First-principles data

Within DFT (LDA), 2L WS2 (R-type, AbA BcB → AbA CaC sliding) (at -2% biaxial strain, sites lettered from the bottom, anions in capitals) (remark: not checked against measurements) is found to have a lattice const. (fixed to the 1L value at this strain) of 3.068 angstrom, a change in the potential step ΔV = V(vacuum above) − V(vacuum below) of 140.8 mV, a switchable 2D polarisation (half the magnitude of the change in vertical dipole per unit area) of 0.623 pC/m, a barrier to relative in-plane translation of the layers of 16.07 meV per unit cell, a barrier height per unit area along the sliding path of 1.971 meV/Å² and an ideal interlayer shear strength of 572 MPa.
the reaction [SiF(OH)3] + H2O ⇌ [SiF(OH)4]⁻ + H⁺ in aqueous solution was studied in r2SCAN-D4/SMD//B3LYP-D4 with 12 explicit outer waters (remark: the same calculation in ωB97M-V/SMD missed its lab check; the method's mean absolute error on like measurements is 2.6 log units), where its dissociation constant (pKa, 25 °C) equals 7.4.
Within DFT-r2SCAN, the 96 O atoms in low-density a-InGaZnO4 (ρ = 4.75 g/cm³) (defect-free, quenched sample 3) (remark: not checked against measurements; a learned potential made the glass) is found to have a mean O 1s core-level binding-energy shift in the initial-state approximation for the 4 sites coordinated by 1 In and 2 Zn, referenced to the mean of all O sites of -0.43 eV and a mean O 1s core-level binding-energy shift in the initial-state approximation for the 4 sites coordinated by 1 In and 3 Zn, referenced to the mean of all O sites of -0.34 eV.
Sc_Mo in free-standing monolayer 2H-MoS2 was studied in rev-vdW-DF2 (remark: such values missed their lab check), where its (-2/-1) level relative to the valence band maximum equals 1.84 eV, its (-2/-1) level's depth below the conduction band minimum equals -0.11 eV and its vacuum-referenced (-1/-2) charge transition level equals -4.32 eV.
the gas-phase ion-pair formation e⁻ + TiMe4 → TiMe3⁺ + CH3⁻ + e⁻ was studied in PBE0-D3(BJ)//ωB97X-D3(BJ) (remark: not checked against measurements), where its 0 K thermochemical threshold energy equals 9.59 eV.
Si-terminated MnP-type RhSi(011) with Hf substituted for one Rh atom 3.3 Å below the surface (axes b < a < c) was studied in r2SCAN+rVV10 on rescaled rev-vdW-DF2 geometries (remark: the same calculation in rev-vdW-DF2 missed its lab check on pure metals), where its ΔE_sub (Hf from Hf(s), Rh to Rh(s)) equals 1.22 eV.
Bis(ethylcyclopentadienyl)ruthenium adsorbed on a full inhibitor layer of bis(dimethylamino)dimethylsilane (bound by SiMe2(NMe2)2 + H* → SiC4H12N* + C2H7N; 2.1 per nm²), less one molecule per cell, on amorphous SiO2 with 4.1 OH per 100 Å² of surface (1.45 nm² cell) was studied in HSE06-D3(BJ)//r2SCAN+rVV10 (remark: not checked against measurements; one patch of a glass that a learned potential made; the reference layer relaxed to a lower form; the slab has a lower form), where its molecular adsorption energy (negative if bound) equals -1.04 eV.
Within DFT-r2SCAN, a manganese-on-hafnium substitution (Mn(Hf)) in hafnon (HfSiO4) (in its lowest form at each charge) (remark: not checked against measurements) is found to have a relaxation volume in charge state -2 with the Fermi level at the valence band maximum of 5.6 Å3 and a relaxation volume in charge state -2 with the Fermi level at the conduction band minimum of -2.4 Å3.
wurtzite GaN with Sc on 33.3% of the cation sites ((0001) film at +1% biaxial strain, one quasi-random Ga32Sc16N48 cell, single domain) was studied in DFT-PBEsol (remark: the same calculation in r2SCAN+rVV10 missed its lab check), where its d33,f along the film normal equals 10.45 pm/V.
Re on Hf's site in monoclinic HfO2 (P21/c) (net spin 1 μB at charge -4 and 0 μB at charge -5) was studied in DFT-HSE06 (remark: an unsure charge correction), where its (-5/-4) level relative to the valence band maximum equals 5.11 eV and its (-5/-4) level's depth below the conduction band minimum equals 0.61 eV.
a short-circuited IrAl(110)/wurtzite AlN(0001)/IrAl(110) capacitor (8 cation planes thick, CsCl-type IrAl strained to fit the film, abrupt single-domain model, polarized from bottom to top, with one N moved from the film's outermost layer into the electrode at the top interface, one per 83 Å², neutral cell) was studied in r2SCAN+rVV10 (remark: not checked against measurements; the electrode is strained by up to 5.8%), where its total-energy change for uptake of that nitrogen atom by the electrode equals 4.54 eV, its defect-induced change in total Bader electron population of the bottom electrode's host atoms equals -0.22, its ΔNe (Bader, defect to top electrode's own atoms) equals -0.57, its Bader charge of the moved N equals -1.88 e and its depth of the moved N past the electrode's first metal plane equals 1.81 Å.
Si2Cl6 adsorbed on TiN(111), with a full layer of O in the places of the next N, and H on one O in three (coverage 1.08 per nm², intact) was studied in r2SCAN+rVV10 (remark: an idealized termination), where its Q_Bader(adsorbate), net equals 0.01 e and its ΔWF on adsorption equals 0.17 eV.
A full inhibitor layer of acetylacetone (enol) (bound by Hacac → C5H7O2* + ½ H2) on clean Mo(110) surface (1.54 nm² cell, 3.3 molecules per nm²) was studied in optB88-vdW//r2SCAN+rVV10 (remark: r2SCAN+rVV10 missed its lab check on layers' densities and losses; this form may be reached only by further steps), where its mean ΔE_rxn per molecule equals -2.55 eV and its reaction energy for returning the most weakly bound molecule to the layer equals -1.49 eV.
Within LC-ωPBE-D3(BJ)/SMD//B3LYP-D4, Si-Si bond cleavage in SiH2(OH)-SiH2SiH3 (a cluster model of silicon) by F⁻ in aqueous solution (3 further explicit waters, etchant at 1 mol/L, associative path) (remark: this method missed its lab check) is found to have a ΔGPC relative to isolated reactants (T = 25 °C) of -45.5 kJ/mol.
A Ru atom (in C9H9O3Ru; bonded to 7 C) of the adsorbed product of the step Ru(dmbd)(CO)3 → C9H9O3Ru* + H* (Ru(dmbd)(CO)3 dissociates at a C-H bond of one of the diene's methyls; dmbd = 2,3-dimethylbutadiene) on clean Ru(0001) surface (coverage 0.99 per nm²) was studied in r2SCAN on r2SCAN+rVV10 geometries (remark: the product may have lower forms), where its ground-state QTAIM charge of Ru equals 0.77 e.
Within PBEsol + transition-state theory with r2SCAN vibrations, Al8Mo3 (C2/m) (0.2 at.% excess Al, cell with β = 101°) (remark: the same calculation in r2SCAN missed its lab check on diffusion in compounds; a lower path may exist) is found to have a local Arrhenius slope −kB ∂ln D/∂(1/T) at 300 °C for net-transport, non-tracer D of Al along c of 3.65 eV, a log10 D_Al (cm²/s) at 100 °C, ∥ c, net transport, not tracer of -50.3, a log10 D_Al (cm²/s) at 300 °C, ∥ c, net transport, not tracer of -33.1 and a log10 D_Al (cm²/s) at 400 °C, ∥ c, net transport, not tracer of -28.4.
Within DFT-PBEsol, A15 Nb3Si (r2SCAN structure) (remark: the lattice has imaginary phonons at 295 K in one or more functionals) is found to have a ballistic conductance per unit area across the (001) plane of 0.766 ×10¹⁵ S/m², a ballistic conductance per unit area across the (110) plane of 0.817 ×10¹⁵ S/m² and a ballistic conductance per unit area across the (111) plane of 0.840 ×10¹⁵ S/m².
Within DFT-r2SCAN, Co at the Σ3 (111)[1-10] symmetric tilt grain boundary in fcc Rh (one solute atom per 0.75 nm²) (remark: only its sign was checked against measurements; the host has moments that may be an artifact) is found to have a Rice-Wang change in work of separation per solute atom, solute at its most stable site on either fracture surface (negative if embrittling) of -0.20 eV and a segregation-induced change in ideal work of fracture per unit area, solute at its most stable site on either fracture surface of -0.04 J/m2.
Within ωB97M(2)//PBE0-D3(BJ), the gas-phase reaction WCl3(NH2)3 → WCl2(NH2)3 + Cl is found to have a bond dissociation energy at 298 K (as an enthalpy) of 235.3 kJ/mol.
Within r2SCAN-D4//ωB97X-D3(BJ), gas-phase CO⁺ formation via e⁻ + Rh(CO)2(NO) → Rh(CO)(NO) + CO⁺ + 2e⁻ (remark: not checked against measurements) is found to have a 0 K thermochemical threshold energy of 15.17 eV.
Within DFT-HSE06, a carbon-on-aluminum substitution (C(Al)) in InAl7N8 (Cm) (an ordered alloy, on the 4b site with 4 N neighbours at a mean 1.89 Å) (remark: the host's gap may be too narrow; this method missed its lab check) is found to have a (0/+1) level relative to the valence band maximum of 3.35 eV, a donor ionization energy (0/+1) of 1.20 eV, an acceptor ionization energy (-1/0) of 3.91 eV and a (-1/0) level's depth below the conduction band minimum of 0.64 eV.
Within r2SCAN + Boltzmann transport with a constant mean free path, Li2RhIn (F-43m) (r2SCAN structure) (remark: not checked against measurements) is found to have an orbital contribution to the transverse MR ratio (3-axis avg., B·λ = 100 T·nm) of 0.60 %, an orbital contribution to the transverse MR ratio (3-axis avg., B·λ = 1000 T·nm) of 21 %, a longitudinal orbital magnetoresistance Δρ/ρ at Bℓ = 100 T nm, averaged over three axes of 0.21 % and a longitudinal orbital magnetoresistance Δρ/ρ at Bℓ = 1000 T nm, averaged over three axes of 5.3 %.
Within optB88-vdW//rev-vdW-DF2, the dissociation of adsorbed CHCHCHCHCCHC into adsorbed CCHCHCHCCHC and H on Ir(111) (remark: not checked against measurements) is found to have a reaction energy E_rxn, non-interacting separate adsorbates of -0.09 eV.
A rhenium interstitial (Re(i)) in diamond cubic Si (Fd-3m) (charge -1, spin 1, about Td symmetry, nucleus: Si with 4 Si at 2.31 to 2.39 Å and 1 Re at 2.46 Å, 2.46 Å from the atom with the most spin, mean of 4 alike) was studied in DFT-HSE06 (remark: sensitive to the k-mesh), where its spin density integrated over the atom's Voronoi cell equals 0.159 electrons, its integrated s spin density inside the atomic PAW sphere equals 0.003 electrons, its p contribution to the site's PAW-sphere spin magnetisation equals 0.054 electrons and its Nd↑ − Nd↓ in the atom's PAW sphere equals 0.001 electrons.